Computed values

Task: estimate the DD-r²SCANH result for B1 Li1 Mg1 N2 [I-4m2].
Answer: lowest direct band-to-band transition energy minus band gap in DD-r2SCANH 0.89 eV

Q: What does DD-r²SCANH with spin-orbit coupling give for Ca4 Ge1 N4 [C2/c]?
A: The lowest direct band-to-band transition energy minus band gap in DD-r2SCANH is 0.01 eV.

Q: What does DD-r²SCANH with spin-orbit coupling give for Ba3 O7 Ti2 [I4/mmm]?
A: The lowest direct band-to-band transition energy minus band gap in DD-r2SCANH is 0.00 eV.

Task: estimate the DD-r²SCANH with spin-orbit coupling result for Ag2 Be1 S4 Si1 [I-4].
Answer: lowest direct band-to-band transition energy minus band gap in DD-r2SCANH 0.15 eV

Task: estimate the DD-r²SCANH with spin-orbit coupling result for Ga1 La3 O1 S5 [Pnma].
Answer: lowest direct band-to-band transition energy minus band gap in DD-r2SCANH 0.00 eV

Task: estimate the DD-r²SCANH with spin-orbit coupling result for orthorhombic SrBi2Nb2O9.
Answer: lowest direct band-to-band transition energy minus band gap in DD-r2SCANH 0.01 eV

Q: What does DD-r²SCANH with spin-orbit coupling give for Ge1 O5 Y2 [C2/c]?
A: The lowest direct band-to-band transition energy minus band gap in DD-r2SCANH is 0.00 eV.

Q: What does DD-r²SCANH with spin-orbit coupling give for In1 Lu1 O3 [P6_3cm]?
A: The lowest direct band-to-band transition energy minus band gap in DD-r2SCANH is 0.17 eV.